First-principles data

With DFT-r2SCAN, we obtain for an extra Sb atom in amorphous sp²-bonded BN (charge 0, mean over cells' lowest sites) (remark: this method missed its lab check; the glass is a bond-switching model; the guest binds to a flaw of the glass in some cells) a minimum interatomic distance to Sb of 2.16 Å.